{"compound": "Ga3RhCa", "space_group": "I4mm, no. 107", "method": "r²SCAN+rVV10", "D(E) averaged from about 0.2 eV below to about 0.2 eV above E_F [states/eV per atom]": 0.473}